[r²SCAN on r²SCAN+rVV10 geometries] (101) face of alpha-cristobalite SiO2 with 2.4 O-bound trimethylsilyl groups and 2.4 OH groups per square nanometre, Ti atom (bonded to 4 Br, and to O of the surface) of intact adsorbed TiBr4, adsorbate coverage of 0.61 per nm² (remark: one of several forms of this termination; less sure, as electrons probably drifted into a level that the hole pulls down): final-state partial charge on Ti from Bader analysis, including the charge of the core hole = 1.59 e, extra electrons in the adsorbate's Bader volumes with the core hole relative to the ground state (overestimate of charge transfer) = 0.26